Simulation summary

Task: estimate the PBEsol ΔSCF on HSE06 geometries result for an O atom (bonded to 2 Si at 1.62 to 1.64 Å with an angle of 140°; 3.3 Å from the defect's centre; 0.6 Å into the amorphous SiO2 from the Si/SiO2 interface at the channel's lower face) at a Si dangling bond (backed by three Si, a centre of the Pb family) (charge +1; 1.2 Å into the Si from the Si/SiO2 interface at the channel's lower face) in a stack of HfO2-on-SiO2 dielectric stack on the (110) surface of silicon (remark: atoms' shifts narrowly missed their lab check; one small model of the interface; a final state kept from drawing electrons into an empty level).
Answer: O 1s XPS peak shift on the binding-energy scale, measured from the mean position inside the defect-free amorphous SiO2 covering the top of the channel -0.44 eV, initial-state part of the O 1s shift (relative to the mean line inside the amorphous SiO2 on the channel's upper face without the defect) 0.35 eV and final-state (screening) part of the O 1s shift (relative to the mean line inside the amorphous SiO2 on the channel's upper face without the defect) -0.79 eV

Q: What does binary-encounter-Bethe (BEB) theory on Hartree-Fock orbitals with an ωB97M-V threshold give for gaseous IrClBr (name: bromochloroiridium) (remark: not checked against measurements; Hartree-Fock's electronic state may differ from DFT's)?
A: The kiz (Maxwellian, Te = 2 eV) is 2.3e-16 m³/s, the kiz (Maxwellian, Te = 3 eV) is 2.2e-15 m³/s, the kiz (Maxwellian, Te = 5 eV) is 1.5e-14 m³/s and the kiz (Maxwellian, Te = 10 eV) is 8.2e-14 m³/s.

Q: What does transition-state theory on rev-vdW-DF2//r2SCAN+rVV10 give for tricarbonyl(trimethylenemethane)ruthenium adsorbed on a full inhibitor layer of ethanol (bound by EtOH + OH* → C2H5O* + H2O; 4.7 per nm²), less one molecule per cell, on a-Ta2O5 slab with 4.7 surface OH per nm² (1.27 nm² surface unit cell, gas-phase pressure of 10 Pa) (remark: not checked against measurements; one patch of a glass that a learned potential made; the slab has a lower form; with estimated vibrations)?
A: The log10(equilibrium coverage) of the molecularly adsorbed species at 250 °C, as a fraction of sites and with reactions neglected is -9.3.

Q: What does LC-ωPBE-D3(BJ)/SMD//B3LYP-D4 with no outer waters give for the aqueous conversion of [Ga(NO2)(H2O)5]²⁺ (octahedral, singlet, ligand bound by 1 O) to [Ga(NO2)(H2O)4]²⁺ (capped octahedral, singlet, ligand bound by 1 N and 2 O) (balanced by liquid water; ligand, in any protonation state: nitrite) (remark: not checked against measurements)?
A: The standard Gibbs free energy change at 25 °C is 6.4 kJ mol⁻¹.

Q: What does RPBE give for gallium substituting for aluminum in B2 RuAl (remark: not checked against measurements)?
A: The principal value of the isotropic elastic dipole tensor, P (positive = expansive) is 0.8 eV.

Q: What does r2SCAN give for N4 Si3 [P63/m, #176] (β-Si3N4 type, under purely uniaxial compressive stress along [2-1-10])?
A: The (V − V0)/V0 at 12% strain in compression is -5.8 %, the (V − V0)/V0 at 14% strain in compression is -6.8 % and the (V − V0)/V0 at 14.2% strain in compression is -7.0 %.

Q: What does LDA give for TiO2:Sn (α-PbO2 structure, 1 Sn_Ti in the 16-f.u. cell) (relaxed to zero stress) (remark: the same calculation in r2SCAN+rVV10 missed its lab check; these methods wrongly put other TiO2 phases below rutile; the α-PbO2-type cell's phonons weren't tested)?
A: The energy with the rutile phase taken as zero is -32.2 meV per formula unit.

Task: estimate the r2SCAN on r2SCAN+rVV10 geometries result for a Cl atom (bonded to Mo, and to Ir of the surface; Cl-Mo 2.72 Å, Cl-surface Ir 2.38 Å) of intact adsorbed MoO2Cl2 on adsorbate-free Ir (111) facet (surface coverage 0.98 nm⁻²) (remark: partly dissociated, with a bond stretched by over 18%; at best metastable, as a reacted form is lower).
Answer: ground-state QTAIM charge of Cl -0.47 e, Q_Bader of Cl (final state, incl. core-hole charge) 0.01 e and extra electrons in the adsorbate's Bader volumes with the core hole relative to the ground state (overestimate of charge transfer) 0.64

Q: What does rev-vdW-DF2 give for the reaction Ru(C2H5)(Cp)* → Ru(C2H5)* + (Cp)* on Ru(10-11) (remark: the barrier may be far too high, as the path may not begin at the reactant's lowest pose)?
A: The transition-state Ru–C bond length for the bond being broken is 2.29 Å, the absolute value of the transition-state imaginary frequency, frozen slab is 12 cm^-1, the net adsorbate charge at the transition state from Bader analysis is -0.58 e and the ZPVE correction to the forward barrier height is -0.01 eV.

Task: estimate the RPBE on rescaled PBEsol geometries result for a freestanding 0.64-nm-thick (10-10)-oriented thin film of Co [P63/mmc, #194] (slab of 6 atomic layers cleaved to leave Co 0.71 Å above the underlying plane on each face) (remark: not checked against measurements).
Answer: per-atom excess energy E_exc vs. bulk (0 K) 0.427 eV atom⁻¹ and effective surface energy γ_eff at 0 K (excess energy per nominal area) 2.01 J/m^2

Task: estimate the ωB97X-D3(BJ) result for gaseous Cu(NH2NH).
Answer: electric dipole magnitude 4.08 D

Task: estimate the LAK on r2SCAN geometries result for an O atom (bonded to 1 In, 2 Ga and 1 Zn; 3.94 Å from the defect) at interstitial H (charge -1; as a hydroxyl; nearest metals Zn at 2.5 Å, Zn at 2.5 Å, Zn at 2.5 Å, Ga at 3.2 Å and Ga at 3.2 Å) in amorphous In-Ga-Zn oxide (In:Ga:Zn = 1:2:1) (remark: such values missed their lab check; a learned potential made the glass; metals trap two of the electrons, and in HSE06 such forms are almost never as stable as charge +1; includes a lasting rearrangement of the glass).
Answer: ¹⁷O QCC (C_Q) 2.45 MHz